We ran rev-vdW-DF2//r2SCAN+rVV10 on the reaction OH(surface) + HBr(g) → Br(surface) + H2O(g) on amorphous HfO$_2$ surface with a starting OH density of 6.7 nm⁻², of which 3.3 nm⁻² has been replaced by bromine (1.20 nm² surface cell) (remark: not checked against measurements; a rebuilt layer, which a real surface needn't reach; one patch of a glass that a learned potential made) and found that its ΔE$_r$ averaged over coverage from 0 to this value is -0.41 eV and its mean energy change of the reaction on going from 1.7 nm⁻² to this coverage is -0.28 eV.